Calculated properties

v2-sregTM predicts that the VIr₂(001) surface (space group I4₁/amd, No. 141) (11.5 Å film) (remark: doubtful) has a work function of 5.17 eV.